DFT results

ABW-type CoCsO$_{4}$P (No. 14)
functional: r²SCAN+U
m$_{e}$*: 38.00 m₀

GeN$_{2}$SSc$_{4}$ (No. 187)
functional: r²SCAN
imaginary part of the interband dielectric function at 0.5 eV: 15
imaginary part of the interband dielectric function at 0.75 eV: 19
imaginary part of the interband dielectric function at 1 eV: 21
imaginary part of the interband dielectric function at 1.25 eV: 33
imaginary part of the interband dielectric function at 1.5 eV: 15
imaginary part of the interband dielectric function at 2 eV: 8.9

C$_{24}$H$_{30}$Dy$_{2}$O$_{18}$P$_{6}$ (No. 2)
functional: r²SCAN+rVV10
elastic stiffness constant C$_{44}$: 13.7 GPa
elastic stiffness constant C$_{55}$: 8.9 GPa
elastic stiffness constant C$_{66}$: 8.1 GPa
elastic stiffness constant C$_{14}$: -0.3 GPa
elastic stiffness constant C$_{15}$: 4.1 GPa
elastic stiffness constant C$_{16}$: -1.3 GPa

Cl$_{6}$K$_{4}$Mn (No. 229)
functional: r²SCAN+U+rVV10
K$_{0}$: 16 GPa

Be$_{12}$Cr (No. 139)
functional: r²SCAN
⟨ε$_{2}$^inter⟩ (800–2500 nm): 26

C$_{19}$H$_{16}$N$_{2}$O (No. 2)
functional: r²SCAN+rVV10
theoretical VBM–CBM gap: 2.87 eV

Sr2YMn3O8 (P4/mmm)
functional: r²SCAN+U
net magnetization: 0.00 μB/atom

Br$_{4}$KPu (No. 12)
functional: r²SCAN+rVV10 shifted to the HSE06 gap
index of refraction at 589 nm along a principal axis tilted 14° from a: 1.71
refractive index n$_{b}$ at 589 nm: 1.78
index of refraction at 589 nm for light polarized 29° from the c-axis: 1.78

Hf$_{2}$InRh$_{2}$ (No. 127)
functional: r²SCAN
In 5p electron count per atom (filled states): 2.3
centroid of the occupied In 5p PDOS (E$_{F}$ = 0): -3.02 eV

In$_{4}$PtRh (No. 123)
functional: r²SCAN
reflectance at 450 nm: 41 %
reflectance at 550 nm: 50 %
reflectance at 633 nm: 69 %
reflectance at 650 nm: 73 %

ScNbIr2Sb2 (Pmn21)
functional: r²SCAN
energy above hull (E$_{hull}$): 0.0 meV per atom
cohesive energy (E$_{coh}$): 5.88 eV atom⁻¹
D$_{calc}$: 10.42 g cm⁻³
formation energy with SOC: -0.904 eV atom⁻¹

CsCu5S3 (Pmma)
functional: r²SCAN
EFG V$_{zz}$ (Cs): 8.72 ×10²¹ V/m²
Cs-site field-gradient asymmetry parameter: 0.12
Cs quadrupolar coupling constant C$_{Q}$ (absolute value): 0.723 MHz
position of the highest-frequency peak in the cesium NQR spectrum: 0.155 MHz

Al$_{5}$Ca$_{4}$SnSr (No. 187)
functional: r²SCAN
D(E$_{F}$): 0.37 per eV per atom

YTeBr (Pmmn)
functional: r²SCAN+rVV10
volume: 34.6 Å3/atom

Au$_{2}$CrPd$_{5}$ (No. 139)
functional: r²SCAN
formation enthalpy: -0.12 eV atom⁻¹

MnMo$_{4}$Si$_{3}$ (No. 140)
functional: r²SCAN
formation enthalpy: -0.41 eV atom⁻¹